Within optB88-vdW//rev-vdW-DF2, CH3O adlayer on the Rh(111) surface (A = 1.01 nm²) (remark: at best metastable in rev-vdW-DF2) is found to have a mean formation energy per adsorbate (11.9 per nm², against CH4(g), H2O(g) and H2(g)) of 1.72 eV.

oxygen interstitial solute in the (112)[1-10] symmetric tilt grain boundary of MoSi2 with the C11b structure (one segregated atom for every 0.82 nm² of boundary) was studied in RPBE (remark: not checked against measurements), where its segregation energy from an interstitial site in bulk MoSi2 (negative if bound) (most stable site) equals -1.64 eV.

The etch step (*N)2(*NH)Sn(NH2) + HF(g) + H2O(g) → (*N)2(*NH)SnF + H2O(g) + NH3(g) (HF replacing NH2, with H2O as the proton's relay; Sn in place of the reacting Si atom) on (0001)-oriented β-Si3N4 covered by NH2 and NH species at respective areal densities of 6.0 and 6.0 per nm² (in-plane cell area of 1.50 nm²) was studied in HSE06-D3(BJ)//r2SCAN+rVV10 (remark: not checked against measurements), where its co-adsorption energy of both molecules before reaction (negative if bound) equals -1.34 eV, its reaction energy (from the separated reactants to the separated products) equals -0.56 eV, its reaction energy (from the separated reactants to the adsorbed products, before desorption) equals -1.45 eV and its desorption energy of both gaseous products equals 0.89 eV.

Within r2SCAN+rVV10, the reaction O-H* + Ru(C6H6)(chd) → O-Ru(C6H6)(chd·H)* (Ru(C6H6)(chd) = (benzene)(1,3-cyclohexadiene)ruthenium) on Cu2O(100) with 5.6 bridging OH/nm² (model of native copper oxide) (supercell area of 1.43 nm²) is found to have a length of the new H-C bond in the product of 1.10 Å and a length of the new Ru-O bond in the product of 2.14 Å.

the electron-induced dipolar dissociation of gaseous AlF3 into F⁻ and AlF2⁺ was studied in r2SCAN-D4//ωB97X-D3(BJ) (remark: not checked against measurements), where its thermochemical threshold energy at 0 K equals 12.00 eV.

Within rev-vdW-DF2, W(100) with one W atom 4.6 Å below the surface replaced by Hf (remark: this method missed its lab check on pure metals) is found to have a substitution energy (Hf taken from solid Hf, W returned to solid W) of 0.16 eV.

ZrO2:Fe (Pca2₁, 6.25% cation-site substitution, 1.56% of O sites vacant for charge balance) (unstressed, one Zr30Fe2O63 special quasi-random structure, single-domain, long axis labelled 1, positive 3 along the polarization relative to the fluorite parent phase) was studied in DFT (PBEsol) (remark: not checked against measurements), where its elastic constant C11 equals 336 GPa, its elastic constant C22 equals 362 GPa, its elastic constant C33 equals 364 GPa, its elastic constant C23 equals 127 GPa, its elastic constant C13 equals 108 GPa and its elastic constant C12 equals 138 GPa.

Within PBEsol ΔSCF on r2SCAN+rVV10 geometries, a Si atom (bonded to N and 3 C) of intact adsorbed trimethyl(pyrrolidino)silane on Ru(0001) slab with an ordered (2×2) overlayer of O adatoms in threefold hcp positions (¼ monolayer) (adsorbed at a surface density of 0.99 × 10¹⁴ per cm²) (remark: its lab check passed, but had no case like this; the hole is probably overscreened in this small cell) is found to have a core-level Si 2p3/2 binding energy (from the Fermi level, calibrated to one measured line) of 100.46 eV.

Within hybrid DFT (HSE06), Cu incorporated on the Al sublattice (CuAl) in sapphire (Al2O3) (remark: this method missed its lab check) is found to have a highest stable charge of 1 e and a lowest stable charge of -2 e.

An O atom (bonded to Ru; one of 2 alike) of intact adsorbed RuO4 on H-capped Si(111) with H bonded 1:1 to the top-layer Si atoms (adsorbed at a surface density of 0.87 × 10¹⁴ per cm²) was studied in r2SCAN+rVV10 (remark: at best metastable, as a reacted form is lower; a bond of the surface opens), where its bond length O-Ru equals 1.67 Å and its height above the adsorbate-free surface's top heavy atom equals 3.9 Å.

A Zn atom (bonded to 4 O at 1.89 to 1.99 Å) in non-crystalline InGaZnO4 formed by cooling at 270 kelvin per picosecond (quenched, defect-free, sample ID 2) was studied in HSE06 on r2SCAN geometries (remark: such values missed their lab check; a learned potential made the glass), where its quadrupole coupling C_Q of ⁶⁷Zn equals 20.8 MHz.

Within B2GP-PLYP-D3(BJ)//ωB97X-D3(BJ), the gas-phase dissociative electron attachment e⁻ + Hf(vinyl)(OMe)3 → Hf(vinyl)(OMe)2⁻ + OCH3 (remark: not checked against measurements) is found to have a thermochemical threshold energy at 0 K of 5.05 eV.

a single Cu-for-Si substitution 3.5 Å beneath the terminating Ni layer of δ-Ni2Si(100) (shortest axis b, longest axis c) was studied in rev-vdW-DF2, where its height of Cu above the clean surface's top atoms equals -3.75 Å, its displacement of Cu from the lattice site equals 0.23 Å, its distance from Cu to the nearest Ni equals 2.36 Å, its Bader charge of Cu equals 0.01 e and its largest displacement of a host atom equals 0.26 Å.

(Zn, Hf)-codoped w-AlN with Zn on 8.33% and Hf on 8.33% of cation sites ((0001) thin film under +3% biaxial strain, one quasirandom Al40Zn4Hf4N48 supercell) was studied in DFT-LDA (remark: not checked against measurements), where its longitudinal sound speed along c at open circuit equals 8.20 km/s.

surface decomposition of PF2* to PF* + F* on the Si termination of Mo3Si(110) was studied in harmonic transition-state theory on RPBE//rev-vdW-DF2, where its log10 of the forward rate constant in s⁻¹ (200 °C) equals 9.2, its log10 of the forward rate constant in s⁻¹ (300 °C) equals 9.8, its log10 of the forward rate constant in s⁻¹ (400 °C) equals 10.3 and its log10 of the backward rate constant in s⁻¹ (300 °C, per site at unit coverages) equals 4.8.

gaseous V(OH)2 (name: dihydroxovanadium) was studied in ωB97M-V//ωB97X-D3(BJ), where its change in the cation's energy on relaxing from the neutral's geometry equals -0.21 eV.

Within transition-state theory on r2SCAN+rVV10, the reaction [C4H9S]* + MoCl5 → Cl* + [C4H9S]MoCl4 at a full inhibitor layer of butanethiol (bound by BuSH → C4H9S* + H*; 0.8 per nm²) on HfO2 (amorphous, bare surface) (surface cell area 1.19 nm², p = 10 Pa) (remark: not checked against measurements; one patch of a glass that a learned potential made; with estimated vibrations) is found to have a log10 of the net rate per site in s⁻¹, ignoring competing reactions (250 °C) of -0.2, a log10 of the net rate per site in s⁻¹, ignoring competing reactions (400 °C) of 2.8 and a log10 of the net rate per site in s⁻¹, ignoring competing reactions (550 °C) of 4.0.

Mo incorporated on the Si sublattice (MoSi) in Si2ON2 [#36] was studied in hybrid DFT (HSE06) (remark: less sure for a partly filled d or f shell; the host's gap may be too narrow), where its transition level above valence band (-1/-2) equals 5.53 eV, its transition level below conduction band (-1/-2) equals 1.07 eV, its transition level above valence band (-2/-3) equals 5.81 eV and its transition level below conduction band (-2/-3) equals 0.78 eV.

Within transition-state theory on r2SCAN+rVV10, the reaction [C5H7O2]* + Hf(NMe2)4 → NMe2* + [C5H7O2]Hf(NMe2)3* (Hf(NMe2)4 = tetrakis(dimethylamido)hafnium) at a full inhibitor layer of acetylacetone (enol) (bound by Hacac → C5H7O2* + ½ H2; 2.7 per nm²), less one molecule per cell, on clean Co(0001) (surface cell area 1.47 nm², p = 10 Pa) (remark: not checked against measurements; from a constrained structure, not a true saddle; the product can fall back, so it assumes a further step that takes 1 s; with estimated vibrations) is found to have a log10 of the net rate per site in s⁻¹, ignoring competing reactions (150 °C) of -10.0, a log10 of the net rate per site in s⁻¹, ignoring competing reactions (250 °C) of -11.6 and a log10 of the net rate per site in s⁻¹, ignoring competing reactions (350 °C) of -12.7.

the gas-phase reaction SiMe(NMe2)3 → Si(NMe2)3 + Me was studied in ωB97M(2)//PBE0-D3(BJ), where its bond dissociation enthalpy at 298 K equals 393.0 kJ/mol.

Within PBE0-D3(BJ)//ωB97X-D3(BJ), the gas-phase dissociation Ga(OMe)2 → Ga(OMe) + OCH3 (remark: not checked against measurements) is found to have a bond dissociation energy at 0 K of 1.44 eV.

Within ωB97M-V//ωB97X-D3(BJ), the gas-phase ion-pair formation e⁻ + POF2 → PF2⁺ + O⁻ + e⁻ (remark: not checked against measurements) is found to have a thermochemical threshold energy at 0 K of 12.30 eV.

CF2 adsorbed on hydroxylated wurtzite ZnO(10-10), with 3.0 terminal OH, 3.0 bridging OH and 3.0 H2O per nm² (coverage 0.75 per nm², intact) was studied in r2SCAN+rVV10 (remark: at best metastable, as a reacted form is lower in r2SCAN+rVV10; a bond of the surface opens), where its shortest bond from adsorbate C to surface Zn equals 1.99 Å, its shortest bond from adsorbate C to surface O equals 1.36 Å and its largest change in C-F bond length on adsorption equals 0.117 Å.

Within PBEsol on r2SCAN geometries, glide on (111) with slip vector 1/2[1-10] in ZnS [#216] (slip between the widely spaced atomic planes (shuffle)) (remark: not checked against measurements) is found to have a unstable stacking fault energy (relaxed only along the normal) of 937 mJ/m².

Within HSE06 on r2SCAN+rVV10 geometries, monolayer GeS (SnS type) (at -2% strain along the zigzag axis with the other axis held, uniform polarization reversal at fixed lattice) (remark: not checked against measurements; not at this method's own saddle) is found to have a switching barrier of 594.04 meV per 4-atom cell.

Within LAK on r2SCAN geometries, a Zn atom (bonded to 5 O; to 4 O without the defect; 3.58 Å from the defect) at an O vacancy holding two H (charge +2; as one H on metal and a hydroxyl; the missing O was bonded to 1 Ga and 3 Zn; nearest metals Ga at 1.7 Å, Zn at 2.1 Å, Zn at 2.2 Å, Zn at 2.7 Å and Ga at 3.0 Å) in amorphous In-Ga-Zn oxide (In:Ga:Zn = 1:3:2) (remark: such values missed their lab check; a learned potential made the glass; includes a lasting rearrangement of the glass) is found to have a quadrupole coupling C_Q of ⁶⁷Zn of 24.1 MHz.

Within HSE06 on r2SCAN+rVV10 geometries, (Mg, Ta) co-doped rutile TiO2 with 4 Mg and 8 Ta on Ti sites in 12 formula units (most stable configuration found, cell and ions fully relaxed, P42/mnm symmetry) (remark: not checked against measurements) is found to have a calculated band gap of 4.43 eV.

Within r2SCAN+rVV10, the reaction Si-CH3 + H2O → Si-OH + CH4 of one molecule with one Si-CH3 bond in organosilicate glass (SiCOH) with one methyl group to three Si (modelled as Si30C10O55H30) (at one 1.83 Å bond picked as typical, with the attacked Si bonded to 3 O and 1 C, and the leaving C to 3 H and 1 Si at angles of 110°, 111° and 111° to the bond, in the product) (remark: the glass is a bond-switching model) is found to have a distance from the attacked Si to the molecule's O of 1.63 Å.

a freestanding AlN thin film with (11-20) orientation and 8 cation layers derived from the wurtzite structure (P63mc) (clean slab) was studied in r2SCAN+rVV10 (remark: this method missed its lab check), where its change from the bulk in the spacing between cation layers 1 and 2 (counted from the surface, mean of both faces) equals -15.0 %, its change from the bulk in the spacing between cation layers 2 and 3 (counted from the surface, mean of both faces) equals 3.9 %, its change from the bulk in the spacing between cation layers 3 and 4 (counted from the surface, mean of both faces) equals -1.1 % and its change from the bulk in the spacing between cation layers 4 and 5 (counted from the surface, mean of both faces) equals 0.7 %.

Within LC-ωPBE-D3(BJ)/SMD//B3LYP-D4 with no outer waters, the aqueous equilibrium [SnF(OH)3(H2O)2] + HF ⇌ [SnF2(OH)2(H2O)2] + H2O (remark: not checked against measurements, and ωB97M-V/SMD's mean absolute error on binding constants is 8.1 log units) is found to have a log10 of the equilibrium constant at 25 °C of 7.1.

Within DFT-LDA, wurtzite GaN with Mg on 33.3% of the cation sites and Nb on 16.7% of the cation sites (stress-free, one quasi-random Ga24Mg16Nb8N48 cell, single domain) (remark: the same calculation in r2SCAN+rVV10 missed its lab check) is found to have a piezoelectric constant d33 of 17.0 pm/V, a piezoelectric constant d31 of -5.9 pm/V, a piezoelectric constant d15 of -3.3 pm/V and a piezoelectric constant d33,f of a clamped film (along c) of 10.59 pm/V.

Y incorporated on the Ti sublattice (YTi) in tetragonal TiBaO3 (Δμi = 0 for all elements, relative to the elemental phases) was studied in r2SCAN with HSE06 band edges (remark: the perfect host is probably unstable at 0 K; not checked against measurements), where its formation energy with Fermi level in mid gap equals 0.95 eV and its most stable charge with Fermi level in mid gap equals -1 e.